Computed values

Within hybrid DFT (HSE06), F at the O position complexed with N at the O position in HfO2 [Pca21, no. 29] (charge +1, spin 1/2, on the O site with 3 Hf at a mean 2.10 Å and the O site with 3 Hf at a mean 2.10 Å, about C1 symmetry, nucleus: Hf with 1 N at 2.10 Å and 6 O at 2.13 to 2.22 Å, 2.1 Å from the atom with the most spin) (remark: the electron may be partly the host's own; the isotropic part lacks core polarization) is found to have a principal ¹⁷⁷Hf hyperfine value (smallest in size) of -23.3 MHz, a principal ¹⁷⁷Hf hyperfine value (middle in size) of -24.9 MHz and a principal ¹⁷⁷Hf hyperfine value (largest in size) of -25.7 MHz.